DFT (PBEsol) predicts that MnCoNi6 (P4/mmm) (+1.6% biaxial strain in the (001) plane) has an ε⊥ (normal to the (001) plane) of -1.788 %.
PET-MAD-S 1.6 (machine-learned potential) gives ordered GaAs0.5Sb0.5 (R3m, no. 160) (same cell size and shape as In2AsSb) a bulk modulus B of 24 GPa.
DFT (PBEsol) predicts that ordered Hg0.5Cd0.5Se (P6_3mc, no. 186) has a ΔEf of -0.4 eV atom⁻¹.
DFT (PBE) predicts that LaNaO6Ru2 (Amm2, no. 38) has a net magnetic moment μ of 0.1 μ_B/atom.